AlAgGeS4 in #5
functional: PET-MAD-S 1.6 (machine-learned potential)
atomic volume: 22.7 Å3/atom

WSr3S6 in #12
functional: DFT-PBEsol
atomic volume: 24.8 Å3/atom